DFT results

| Crystal | Symmetry | Case | Functional | Volume [Å³ per atom] |
|---|---|---|---|---|
| orthorhombic Ga2NSb | Pmc21 | P = 6 GPa | HSE06 hybrid DFT | 17.6 |
| rhombohedral La2PbSnO6 | R-3 | - | DFT-LDA | 15.4 |
| tetragonal NaCuC2 | P4/mmm | - | rev-vdW-DF2 | 17.3 |
| tetragonal GaBP2 | P-4m2 | uniaxial strain ∥ [001]: +0.5% | optPBE-vdW | 16.1 |
| orthorhombic HfSSe | Pmn21 | - | rev-vdW-DF2 | 24.0 |
| monoclinic ZrVO4 | Pc | - | MACE-MPA-0 (machine-learned potential) | 11.3 |
| tetragonal ordered Mg0.75Cd0.25Te | P-4m2 | - | DFT (PBEsol) | 33.5 |
| tetragonal ordered Ba2Mg0.5Cd0.5 | P4/mmm | - | HISS | 49.8 |